First-principles data

formula & space group & case & functional & E_vac − EF [eV] \\
\hline
Ni2 Rh3 Ta10 (010) surface & No. 58 & no spin & DFT-r2SCAN & 4.53 \\
Be12 Mo1 (110) surface & No. 139 & - & DFT-r2SCAN & 4.90 \\